First-principles data

Calculations on TiIr$_{7}$ (No. 225) with r2SCAN+SOC yield a DOS within ~0.2 eV of E$_{F}$ of 0.620 states/eV per atom.

Calculations on SrAg (No. 221) (in the unit cell of SrMg) with DFT (PBEsol) yield a DOS within ~0.2 eV of E$_{F}$ of 0.902 states/eV per atom, a mean magnitude of the group velocity on the Fermi surface of 5.491 10⁵ m/s, a Drude plasma energy ħω_p averaged over directions of 5.288 eV and an orientationally averaged ρλ figure of merit of 12.04 10⁻¹⁶ Ω m².

With DFT (PBEsol), we obtain for WCu2Ni (P4/mmm) (on the lattice of WRu2Ni) a DOS within ~0.2 eV of E$_{F}$ of 1.295 states/eV per atom, a mean magnitude of the group velocity on the Fermi surface of 2.081 10⁵ m/s, a near-E$_{F}$ spin polarization of -23.75 % and a maximum local spin moment of 0.882 μ_B.

With optB88-vdW, we obtain for SnWMoTe$_{6}$ (No. 8) a DOS within ~0.2 eV of E$_{F}$ of 0.382 states/eV per atom.

Calculations on Mo3Rh2Pt (P4/mmm) with HSE06 hybrid DFT yield a DOS within ~0.2 eV of E$_{F}$ of 0.410 states/eV per atom, an arithmetic mean of the Voigt and Reuss shear moduli of 169.3 GPa, a Hill-averaged Young's modulus of 429.2 GPa, an elastic tensor component C$_{11}$ of 636.9 GPa, an elastic tensor component C$_{12}$ of 75.41 GPa and an elastic tensor component C$_{13}$ of 209.9 GPa.

With optB86b-vdW, we obtain for MoSi2-type Cr$_{2}$Al a DOS within ~0.2 eV of E$_{F}$ of 0.865 states/eV per atom and a mean magnitude of the group velocity on the Fermi surface of 2.701 10⁵ m/s.

With LDA (VWN), we obtain for Nb$_{3}$CrC$_{4}$ (No. 221) ((001) in-plane biaxial strain of +2%, no out-of-plane cell relaxation) a DOS within ~0.2 eV of E$_{F}$ of 0.403 states/eV per atom, a near-E$_{F}$ spin polarization of 6.93 % and a maximum local spin moment of 1.969 μ_B.

Calculations on WPt$_{2}$ (No. 71) with HSE06 hybrid DFT yield a DOS within ~0.2 eV of E$_{F}$ of 0.431 states/eV per atom and a mean magnitude of the group velocity on the Fermi surface of 6.840 10⁵ m/s.

Calculations on Pd3InSnBi (R3) with DFT-LDA yield a DOS within ~0.2 eV of E$_{F}$ of 0.391 states/eV per atom.

With HSE06 hybrid DFT, we obtain for Ta$_{3}$Si$_{4}$ (No. 139) a DOS within ~0.2 eV of E$_{F}$ of 0.319 states/eV per atom.

Calculations on ZrAuSn$_{2}$ (No. 123) (in the unit cell of ZrAuGe$_{2}$) with r2SCAN meta-GGA yield a DOS within ~0.2 eV of E$_{F}$ of 0.446 states/eV per atom.

With TASK, we obtain for La$_{3}$CuGe$_{3}$ (No. 44) (-3% equibiaxial strain in (001)) a DOS within ~0.2 eV of E$_{F}$ of 0.669 states/eV per atom.

Calculations on SrZrCo2 (P4/mmm) with HSE06 hybrid DFT yield a DOS within ~0.2 eV of E$_{F}$ of 0.577 states/eV per atom, a near-E$_{F}$ spin polarization of -20.28 % and a maximum local spin moment of 1.776 μ_B.

Calculations on Ti$_{6}$InSb$_{2}$ (No. 189) with WC yield a DOS within ~0.2 eV of E$_{F}$ of 0.593 states/eV per atom.

Calculations on Cr3Si (Fm-3m) with r2SCAN+rVV10 (remark: doubtful) yield a DOS within ~0.2 eV of E$_{F}$ of 0.670 states/eV per atom, a mean magnitude of the group velocity on the Fermi surface of 2.488 10⁵ m/s, a near-E$_{F}$ spin polarization of -99.98 % and a maximum local spin moment of 2.227 μ_B.

With DFT-LDA, we obtain for Au2NiGa (P4/mmm) a DOS within ~0.2 eV of E$_{F}$ of 0.481 states/eV per atom and a mean magnitude of the group velocity on the Fermi surface of 5.015 10⁵ m/s.

Calculations on Y$_{2}$Ni$_{2}$GeSi (No. 187) (in the unit cell of La$_{2}$Ni$_{2}$GeSi) with MGGAC yield a DOS within ~0.2 eV of E$_{F}$ of 0.818 states/eV per atom.

With DFT (PBEsol), we obtain for Mg$_{3}$Y$_{2}$La (No. 123) a DOS within ~0.2 eV of E$_{F}$ of 1.182 states/eV per atom, an arithmetic mean of the Voigt and Reuss shear moduli of 21.32 GPa, a Hill-averaged Young's modulus of 54.45 GPa, an elastic tensor component C$_{11}$ of 50.89 GPa, an elastic tensor component C$_{12}$ of 36.22 GPa and an elastic tensor component C$_{13}$ of 35.10 GPa.

Calculations on Ca$_{2}$Mg$_{3}$Pd$_{2}$ (No. 12) with DFT (PBEsol) yield a DOS within ~0.2 eV of E$_{F}$ of 0.501 states/eV per atom, an arithmetic mean of the Voigt and Reuss shear moduli of 23.51 GPa, a Hill-averaged Young's modulus of 61.10 GPa, a polycrystalline Poisson's ratio ν (Hill average) of 0.299, an isotropic aggregate V$_{P}$ of 4.587 km s⁻¹ and a v$_{t}$ (polycrystal) of 2.455 km s⁻¹.

With MS2, we obtain for PbSi$_{3}$CGe$_{3}$ (No. 160) a DOS within ~0.2 eV of E$_{F}$ of 0.038 states/eV per atom.

With r2SCAN meta-GGA, we obtain for PdAu$_{2}$ (No. 12) a DOS within ~0.2 eV of E$_{F}$ of 0.326 states/eV per atom.

Calculations on Ti2Pt2Ni2InAl (P-4m2) (+1% uniaxial strain along [001]) with rev-vdW-DF2 yield a DOS within ~0.2 eV of E$_{F}$ of 0.825 states/eV per atom.

With OFR2, we obtain for TaPd$_{2}$ (No. 71) a DOS within ~0.2 eV of E$_{F}$ of 0.582 states/eV per atom and a mean magnitude of the group velocity on the Fermi surface of 5.275 10⁵ m/s.

With r2SCAN+D3(BJ)-ATM, we obtain for Y3As2Bi (P-3m1) (+1.6% biaxial strain in the (0001) plane, other dimensions held) a DOS within ~0.2 eV of E$_{F}$ of 0.146 states/eV per atom, a strain-induced change in total energy of 7.026 meV/atom and a mean in-plane stress (negative in compression) of 2.578 GPa.